First-principles data

Fm-3m PbF2(111) on I41/a BaMoO4(101) by r2SCAN+rVV10 => work of separation 0.524 J/m², shortest distance across 2.57 Å, interface dipole 1.06 eV
tetragonal LaOCl(001) with an orthorhombic NiSi(001) overlayer by r2SCAN+rVV10 (remark: this method failed a lab check: work of separation) => work of separation 0.381 J/m²
film of CuZn(110) on ZrN(110) by r2SCAN+rVV10 => work of separation 2.71 J/m², work of adhesion (at most twice the metal's surface energy) 2.71 J/m², contact angle 47.5 degrees, spacing 2.30 Å
rhombohedral LaAlO3(10-11) with a WC-type MoP(0001) overlayer, coincidence cell 4 by r2SCAN+rVV10 (remark: this method failed a lab check: work of separation) => work of separation 1.42 J/m²
cubic Lu2O3(110) with an orthorhombic LaYO3(100) overlayer by r2SCAN+rVV10 => work of separation 1.58 J/m², shortest distance across 2.05 Å, interface dipole 0.636 eV
cubic BaF2(111) with a tetragonal Sn(110) overlayer, coincidence cell 3 by r2SCAN+rVV10 (remark: this method failed a lab check: work of separation) => work of separation 0.265 J/m²
Nb(110) on C-ended Ti3AlC(001) (antiperovskite structure) by r2SCAN+rVV10 => work of separation 3.99 J/m², work of adhesion (at most twice the metal's surface energy) 3.99 J/m², contact angle 52.5 degrees, spacing 1.81 Å
tetragonal CdZnTe2(100) [zincblende (110)] with a cubic TbHg(110) overlayer by r2SCAN+rVV10 (remark: this method failed a lab check: work of separation) => work of separation 1.34 J/m²